[r2SCAN] YGa4 (space group P2_1/m) (remark: without LO-TO splitting): highest Γ-point phonon frequency = 285 cm⁻¹
[r2SCAN] Co4AgAl5 (space group P4/mmm) (remark: doubtful): DOS within ~0.2 eV of EF = 0.454 states/eV per atom